DFT results

* amorphous InGaZnO4 of low density (5.24 g/cm³), O atom (of a hydroxyl; neighbours Zn at 1.97 Å (which has 4 O), In at 2.16 Å (3 O), In at 2.55 Å (6 O); H at 0.968 Å; 0.97 Å from the defect) at interstitial H (charge -1; as a hydroxyl; nearest metals Zn at 2.4 Å, In at 2.6 Å, In at 3.0 Å, Ga at 3.2 Å and Ga at 3.2 Å): HSE06 on r2SCAN geometries (remark: such values missed their lab check; a learned potential made the glass; metals trap two of the electrons, and in HSE06 such forms are almost never as stable as charge +1; includes a lasting rearrangement of the glass) quadrupole coupling C_Q of ¹⁷O -6.73 MHz, field-gradient asymmetry η 0.44